We ran HSE06 ΔSCF on r2SCAN geometries on an O atom (neighbours Zn at 1.96 Å (which has 4 O), Zn at 2.02 Å (4 O), Zn at 2.08 Å (3 O), In at 2.26 Å (6 O); 2.35 Å from the defect) at an O vacancy (charge 0; the missing O was bonded to 4 Zn; nearest metals Zn at 1.6 Å, Zn at 1.6 Å, Zn at 1.7 Å, Zn at 2.1 Å and Ga at 3.5 Å) in a-In–Ga–Zn–O with cation ratio In:Ga:Zn = 5:1:6 (remark: not checked against measurements; a learned potential made the glass) and found that its ΔBE(O 1s) relative to the O mean in the defect-free film is -0.01 eV.